Computed values

In experiments on MgIn2S4 (Fd-3m), the density is 4.132 g/cm³ (spinel, X-ray density).
Q: What does r²SCAN+rVV10 give for the magnesium indium sulfide MgIn₂S₄ in Fd3̄m, No. 227?
A: The mass density is 4.07 g/cm3, the E_compound − E_competing phases is -10 meV/atom and the atomization energy per atom is 3.83 eV/atom.

Task: estimate the r²SCAN0 result for Y₈Al₇SbO₂₄ in P1̄, No. 2 (no spin).
Answer: mass density 5.50 g/cm3

Task: estimate the HSE06 hybrid DFT result for the barium tin molybdenum oxide Ba₅SnMo₄O₁₈ in C2, No. 5.
Answer: volume 15.4 A^3/atom

Task: estimate the r2SCAN meta-GGA result for the barium hafnium nitride BaHf₄N₆ in C2/m, No. 12.
Answer: volume 15.1 A^3/atom

Q: What does r2SCAN meta-GGA give for cubic Ag₃PO₄?
A: The high-frequency dielectric constant ε∞ (r2SCAN) is 4.05.

Q: What does r2SCAN meta-GGA give for the (202̄5) face of praseodymium rhodium germanide Pr₂Rh₃Ge in R3̄m, No. 166?
A: The work function φ is 3.35 eV.

Task: estimate the r2SCAN meta-GGA result for the (010) surface of Fe2Co5Ga in Pbam.
Answer: specific surface energy 1.94 J/m^2

Q: What does r2SCAN meta-GGA give for the bismuth iridium oxide BiIr₂O₆ in P3̄1m, No. 162?
A: The net magnetic moment μ is 0.00 μ_B/atom.

Q: What does r²SCANh give for chalcopyrite CuAlTe₂?
A: The net magnetic moment μ is 0.00 μ_B/atom.

Task: estimate the r²SCAN+U result for jacobsite (MnFe₂O₄).
Answer: lowest antisite pair formation energy 0.46 eV

Q: What does r2SCAN meta-GGA give for Sc₃CuGa₂ intermetallic in P3̄m1, No. 164?
A: The shear modulus is 44 GPa and the elastic modulus is 113 GPa.

Q: What does r2SCAN meta-GGA give for Na₃La₂(BO₃)₃ in Amm2, No. 38?
A: The ΔHf is -2.87 eV/atom.

Q: What does r2SCAN meta-GGA give for K₃Nd(PO₄)₂ in P2₁/m, No. 11 (remark: 4f levels left out)?
A: The computed bandgap energy is 5.63 eV.

Task: estimate the r²SCAN+rVV10 result for the (021) face of silver zinc gallium sulfide AgZn₃GaS₅ in P1, No. 1 (remark: a learned potential puts a cut that couldn't be used 0.08 J/m² lower).
Answer: electron affinity Eea calculated with a semilocal XC functional 4.01 eV and semilocal IP 6.19 eV

Task: estimate the r2SCAN meta-GGA result for LiSr₂O₂Cl in R3̄m, No. 166.
Answer: ΔHf -2.62 eV/atom

Task: estimate the r²SCAN+rVV10 result for the (101̄) face of KBiP₂S₆ in P2₁, No. 4.
Answer: specific surface energy 0.27 J/m^2

Q: What does the study of a defect in DD-RSH-CAM (with r²SCAN+rVV10's lattice and size correction) give for a Se antisite on the Hg site (SeHg) in mercury cadmium selenide HgCd₂Se₃ in Cc, No. 9?
A: The donor level below the CBM (DD-RSH-CAM) is 0.74 eV and the deepest defect level from the nearest band edge (DD-RSH-CAM) is 0.53 eV.

Q: What does r2SCAN meta-GGA give for the lanthanum manganese oxide La₅Mn₅O₁₆ in P1, No. 1?
A: The volume is 11.9 A^3/atom.

As measured, CoO (cubic, Fm-3m) has a formation enthalpy of -239.3 kJ/mol, or -1.24 eV/atom (298 K).
Task: estimate the r²SCAN+U result for zinc-blende CoO in F-43m.
Answer: ΔHf -1.23 eV/atom

Task: estimate the the study of a defect in HSE06 (with r²SCAN's lattice and size correction) result for a substitutional Mo impurity at the Bi site (MoBi) in yttrium bismuth sulfide Y₃BiS₆ in P2₁/m, No. 11.
Answer: depth of the defect donor level from the conduction band edge (HSE06 hybrid functional) 1.66 eV, acceptor transition level of the defect above the valence band maximum (HSE06) 2.01 eV and ionisation energy of the defect's deepest level with respect to the nearer band edge (HSE06) 0.95 eV

Task: estimate the the study of a defect (r²SCAN, against HSE06's band edges, with one trapped carrier's self-interaction removed) result for Ca on Sc's site in Sc2O3 in R-3c.
Answer: ΔHf of the defect at EF = E_VBM + Eg/2 in its most favorable growth limit 0.28 eV

Q: What does r2SCAN meta-GGA give for the tantalum molybdenum antimonide Ta₄MoSb₄ in I4/m, No. 87?
A: The mass density is 11.48 g/cm3, the E_compound − E_competing phases is 33 meV/atom, the atomization energy per atom is 5.46 eV/atom and the electronic density of states at the Fermi level N(EF) is 0.41 per eV per atom.

Task: estimate the r2SCAN meta-GGA result for Ta₄Os intermetallic in R3̄m, No. 166.
Answer: computed bandgap energy 0.00 eV

Q: What does r2SCAN meta-GGA give for the (100) surface of BiRhSe in P213?
A: The r2SCAN molecular adsorption energy of H₂S is -0.88 eV.

Q: What does r²SCAN (on a learned potential's structures, which DFT didn't relax again where its forces were small, with any size correction from that potential's own relaxations) give for the calcium titanium oxide CaTiO₃ in R3̄, No. 148 (ion: Cu, by: interstitial, directions: 1)?
A: The copper interstitial migration energy along the most favorable pathway is 1.607 eV.

Q: What does r²SCAN (on a learned potential's structures, which DFT didn't relax again where its forces were small, with any size correction from that potential's own relaxations) give for the barium lead oxide Ba₂PbO₃ in P2₁/c, No. 14 (ion: Cu, by: interstitial, directions: 1)?
A: The copper interstitial migration energy along the most favorable pathway is 1.287 eV.

Q: What does the study of a defect (r²SCAN, against HSE06's band edges) give for a N interstitial (Nᵢ) in tetragonal CdP₂?
A: The ΔHf of the defect at EF = E_VBM + Eg/2 in its most favorable growth limit is 2.81 eV and the interstitial formation energy at mid-gap (elemental reference) is 1.78 eV.

Q: What does HSE06 hybrid DFT give for Zn8Sc15RhO32 in R-3m?
A: The ΔHf is -2.96 eV/atom.

Task: estimate the r2SCAN meta-GGA result for monoclinic Gd₂MoO₆.
Answer: mass density 7.06 g/cm3, E_compound − E_competing phases -51 meV/atom and atomization energy per atom 6.56 eV/atom

Q: What does r2SCAN meta-GGA give for the (010) face of ordered Ta₀.₅Nb₀.₅ in Cmmm, No. 65?
A: The work function φ is 4.70 eV.

Task: estimate the HSE06 hybrid DFT result for the barium strontium oxide BaSr₂O₃ in P3̄m1, No. 164.
Answer: computed bandgap energy 4.13 eV

Q: What does r²SCAN+rVV10 give for the lithium copper aluminum telluride LiCuAl₂Te₄ in I4̄, No. 82?
A: The net magnetic moment μ is 0.00 μ_B/atom.